Task: estimate the HSE06+D3 result for HgBeS2 (mercury beryllium sulfide) [I-42d, No. 122].
Answer: net magnetic moment 0.00 μB per atom

Q: What does r2SCAN+rVV10 give for Pt2Se3 (platinum selenide) [R-3m, No. 166]?
A: The net magnetic moment is 0.00 μB per atom.

Q: What does r2SCAN+rVV10 give for ordered In1.5Al0.5O3 [R-3, No. 148]?
A: The net magnetic moment is 0.00 μB per atom.

Q: What does r2SCAN+rVV10 give for CaCdW2O8 (calcium cadmium tungsten oxide) [I-4, No. 82]?
A: The net magnetic moment is 0.00 μB per atom.

Q: What does r2SCAN give for GdIr3B2 (gadolinium iridium boride) [P6/mmm, No. 191] (remark: the magnetic order is undecided)?
A: The net magnetic moment is 1.18 μB per atom.

Task: estimate the r2SCAN+rVV10 result for Sc3C [R-3m].
Answer: net magnetic moment 0.00 μB per atom

Q: What does r2SCAN+rVV10 give for Ho6RhSb2 [P-62m] (remark: 4f moments left out)?
A: The net magnetic moment is 0.36 μB per atom.

Task: estimate the HSE06 result for Cd4ZnO5 [I4/m].
Answer: net magnetic moment 0.00 μB per atom